First-principles data

zinc-blende aluminum phosphide (F4̄3m), In substituting for Al, charge state q = 0 by HSE06 → onsite force constant Φii of the indium atom along any direction 10.4 eV/Å²
α-Al2O3 (R-3c), P on Al's site, net spin 0 μB at charge -2 and 1 μB at charge -3 by HSE06 (remark: one charge is never the lowest (negative U); from an extrapolated curve; such values missed their lab check) → Franck–Condon shift dFC in charge state -3, from the geometry of charge state -2 2.43 eV, SHR in charge state -3, from the geometry of charge state -2 50
adlayer of Me-amd on Ni-terminated δ-Ni2Si(100) (axes b < a < c), 1.57 nm² cell, Me-amd: N,N'-dimethylacetamidinate by RPBE//rev-vdW-DF2 (remark: not checked against measurements; the surface itself rearranges; a forced packing, past saturation) → average formation energy per adsorbate at a coverage of 4.5 nm⁻², relative to gas-phase CH₄, NH₃ and H₂ 6.65 eV, average formation energy per adsorbate at a coverage of 5.1 nm⁻², relative to gas-phase CH₄, NH₃ and H₂ 7.35 eV
the gas-phase reaction SbH2Cl → SbH + HCl by ωB97M-V//PBE0-D3(BJ) (remark: not checked against measurements) → ΔH_rxn at 298 K 144.8 kJ mol⁻¹, ΔG_rxn at 298 K and 1 bar 109 kJ mol⁻¹, ΔG_rxn at 500 K and 1 bar 84 kJ mol⁻¹, ΔG_rxn at 700 K and 1 bar 60 kJ mol⁻¹
OH-terminated amorphous SiO₂ (4.1 OH nm⁻²), (cyclopentadienyl)tris(dimethylamido)hafnium adsorbed on a full inhibitor layer of 2,2,6,6-tetramethyl-3,5-heptanedione (enol) (bound by Hthd + OH* → C11H19O2* + H2O; 1.4 per nm²), less one molecule per cell,, supercell area of 1.45 nm² by transition-state theory on HSE06-D3(BJ)//r2SCAN+rVV10 (remark: not checked against measurements; one patch of a glass that a learned potential made; the slab has a lower form; with estimated vibrations) → Ea(molecular desorption, 250 °C) in the Arrhenius rate law 1.01 eV, log10 of the molecular desorption rate constant in s⁻¹ at 150 °C 7.1, log10 of the molecular desorption rate constant in s⁻¹ at 250 °C 9.4, log10 of the molecular desorption rate constant in s⁻¹ at 350 °C 10.9
adsorbate-free Ru(0001), O atom (in C4CrO4; bonded to C, and to Ru of the surface; O-C 1.22 Å, O-surface Ru 2.19 Å) of reacted Cr(CO)6 (split into C4CrO4 (on Ru) and 2 × CO (on Ru)), surface coverage 0.99 nm⁻² by PBEsol ΔSCF on r2SCAN+rVV10 geometries (remark: its lab check passed, but had no case like this; other products may be lower) → O 1s core-electron binding energy (CEBE) from EF on a scale anchored to one measured line 531.05 eV
Al₃Ir (P6₃/mmc), random distribution of iridium vacancies, Ir-site fraction 25%, overall site fraction 6.2/100 by r2SCAN on PBEsol geometries (remark: the perfect host distorts too; many defects may have changed form on relaxing) → Fermi-level DOS per atom 0.21 states/(eV atom)
4L-WSe₂ with an AbA–BcB–CaC–AbA stacking sequence, registry given bottom first, anions in caps, symmetric dual-gate FET doping, electronic T = 300 K, frozen ions, top-minus-bottom vacuum offset with both sides extrapolated to the slab center (halfway between the outermost atoms) by rev-vdW-DF2 with spin-orbit coupling (remark: the same calculation in r2SCAN+rVV10 missed its lab check) → electrostatic potential step at p = 3×10¹³ cm⁻² -22.1 mV, electrostatic potential step at p = 1×10¹³ cm⁻² -62.3 mV, electrostatic potential step at p = 0.3×10¹³ cm⁻² -119.0 mV, potential jump at n = p = 0 -159.3 mV, ΔV at ne = 0.3×10¹³ cm⁻² -137.6 mV, ΔV at ne = 1×10¹³ cm⁻² -95.8 mV
gaseous Hf(MeCp), name: (methylcyclopentadienyl)hafnium by ωB97M-V//ωB97X-D3(BJ) (remark: not checked against measurements) → electron affinity (vertical) 0.11 eV
the bcc W(110) / C40 TaSi2(0001) junction, listed from the bottom up, matched at 11:4 surface cells, strained by up to 1.9%, each crystal's close-packed rows turned from the last one's by 11° by RPBE (remark: the same calculation in r2SCAN missed its lab check; an idealized interface) → work of adhesion between the lower W and the upper TaSi₂ 4.04 J m⁻²
amorphous indium gallium oxide with an atomic In:Ga ratio of 1:5, In atom (bonded to 5 O; to 6 O without the defect; 2.35 Å from the defect) at an O vacancy (charge +2; the missing O was bonded to 2 In and 2 Ga; nearest metals Ga at 2.0 Å, In at 2.4 Å, In at 3.0 Å, Ga at 3.1 Å and In at 3.3 Å) by r2SCAN (remark: not checked against measurements; a learned potential made the glass; includes a lasting rearrangement of the glass; without the cell's charged background, about 0.2 eV higher per unit of positive charge; with the core hole its sign may differ) → In 1s XPS binding energy shift (initial-state approximation) referenced to the mean of all In sites in the defect-free film 0.45 eV, ΔEB(In 1s, initial state) with respect to the same site in the defect-free cell 0.33 eV
gas-phase dissociation Ru(PhEt)(chd) → Ru(PhEt) + chd, PhEt: ethylbenzene, chd: 1,3-cyclohexadiene by PBE0-D3(BJ)//ωB97X-D3(BJ) (remark: not checked against measurements) → BDE(0 K) 3.59 eV
zincblende Al₀.₆₇Sc₀.₃₃N doped with O on 12.5% of anion sites and compensated by vacancies on 4.17% of cation sites, fully relaxed, single Al₃₀Sc₁₆N₄₂O₆ SQS by r2SCAN+rVV10 → Bader charge of Sc (average) 1.89 e, Bader charge of Al (average) 2.49 e, Bader charge of N (average) -2.27 e, Bader charge of O (average) -1.62 e
clean TiN(100), reaction [C5H7O2]* + Mo(NMe2)4 → NMe2* + [C5H7O2]Mo(NMe2)3* (Mo(NMe2)4 = tetrakis(dimethylamido)molybdenum) at a full inhibitor layer of acetylacetone (enol) (bound by Hacac → C5H7O2* + ½ H2; 3.4 per nm²), supercell area of 1.78 nm² by optB88-vdW//r2SCAN+rVV10 (remark: not checked against measurements; a structure isn't fully relaxed; from a constrained structure, not a true saddle; its electronic state is in doubt) → TS energy relative to separated reactants 3.53 eV, transition-state energy relative to the adsorbed state 4.28 eV
a free-standing (101) film of 5 cation layers cut from tetragonal (P42/nmc) ZrO2, indexed on a 3.6 × 3.6 × 5.2 Å cell, with 2 H2O taken up on each face per 45 Å² cell by PBEsol on r2SCAN+rVV10 geometries (remark: the same calculation in r2SCAN+rVV10 missed its lab check) → surface energy per unit area (mean of both faces, relative to the crystal and free H2O at 0 K) 0.30 J m⁻², binding energy per adsorbed H₂O relative to the pristine film (negative for favorable binding) -1.270 eV
Pd5B2 (C2/c) by rev-vdW-DF2 (remark: not checked against measurements; counts from a falsely ferromagnetic state of an element) → E_f -0.26 eV atom⁻¹; vs experiment: formation enthalpy = -179.3 kJ/mol, or -0.2655 eV/atom (Mn5C2 type)
intermediate in the aqueous oxidation of the Si-Si bond of SiH2(OH)-SiH2SiH3 (a cluster model of silicon) by H2O2, 3 further explicit waters, etchant at 1 mol/L, multistep oxidation; at this point: adduct by ωB97M-V/SMD//B3LYP-D4 → Si(central)–Si(leaving) Wiberg index 0.90, charge of the central Si in Knizia's intrinsic atomic orbital scheme 0.91 e, charge of the departing Si atom in the intrinsic atomic orbital basis 0.13 e
intermediate in the aqueous cleavage of the Si-Ge bond of Si(GeH3)(OH)2-GeH3 (a cluster model of SiGe) by water (helped by HF), 3 further explicit waters, etchant at 1 mol/L, direct path with no adduct; at this point: with the bond broken and a new group on the center by ωB97M-V/SMD//B3LYP-D4 → charge of the central Si in Knizia's intrinsic atomic orbital scheme 1.56 e, charge of the departing Ge atom in the intrinsic atomic orbital basis -0.35 e
Zn(C₂H₅)₂(a) → Zn(C₂H₅)(a) + C₂H₅(a) on fluorine-precovered molybdenum (110) at 10.7 F nm⁻², A = 1.12 nm² by r2SCAN+rVV10//rev-vdW-DF2 (remark: the same calculation in rev-vdW-DF2 missed its lab check on clean surfaces' barriers; the layer has a lower arrangement that the search missed; the layer rearranges into a higher form than its reference, and a lower one may exist; no saddle, as the path falls straight to the products) → E_max of the proposed path vs. gas-phase reactant -1.64 eV
gaseous RuI3⁺, quintet, cation of: ruthenium triiodide by r2SCAN-D4//ωB97X-D3(BJ) (remark: a ground state's spin is unsure) → triplet–quintet electronic energy gap, E(triplet) − E(quintet) 0.07 eV
gallium arsenide (F4̄3m), lattice As atom given an initial recoil energy, [0.32 -0.48 1] recoil in a 144-atom cell at 0 K, 4-fold Ga coordination, launched 26° from the vector to a bonded neighbour, initial line of flight passing 1.1 Å from the Ga atom 2.2 Å ahead by r2SCAN molecular dynamics → peak displacement of the struck atom (17.2 eV recoil) 2.81 Å
amorphous mixed oxide of indium, gallium and zinc in the atomic proportions 3:2:1, O atom (bonded to 3 In and 1 Ga; 2.58 Å from the defect) (the lower in coupling of 2 such) at an O vacancy holding one H (charge +1; as H on metal; the missing O was bonded to 2 In and 2 Ga; nearest metals Ga at 2.1 Å, In at 2.2 Å, In at 2.2 Å, Ga at 2.4 Å and In at 3.5 Å) by LAK on r2SCAN geometries (remark: such values missed their lab check; a learned potential made the glass) → C_Q (e²qQ/h) of ¹⁷O -2.94 MHz
amorphous mixed oxide of indium, gallium and zinc in the atomic proportions 4:1:1, O atom (neighbours In at 2.10 Å (which has 5 O), Zn at 2.15 Å (4 O), In at 2.15 Å (5 O), In at 2.19 Å (6 O); 2.65 Å from the defect) at an O vacancy holding one H (charge +1; as H on metal; the missing O was bonded to 3 In and 1 Ga; nearest metals In at 2.2 Å, In at 2.3 Å, Zn at 2.8 Å, In at 2.8 Å and Ga at 3.3 Å) by HSE06 ΔSCF on r2SCAN geometries (remark: not checked against measurements; a learned potential made the glass; without the cell's charged background, about 0.2 eV higher per unit of positive charge) → ΔBE(O 1s) relative to the O mean in the defect-free film -0.09 eV
a-InGaZnO₄ (cooling rate 3 K/ps), Ga atom (bonded to 4 O; 3.24 Å from the defect) at an O vacancy (charge 0; the missing O was bonded to 1 In, 1 Ga and 2 Zn; nearest metals Zn at 1.4 Å, Zn at 1.7 Å, In at 2.3 Å, Ga at 2.7 Å and Ga at 3.1 Å) by LAK on r2SCAN geometries (remark: such values missed their lab check; a learned potential made the glass; includes a lasting rearrangement of the glass) → ⁷¹Ga quadrupolar coupling constant C_Q 3.6 MHz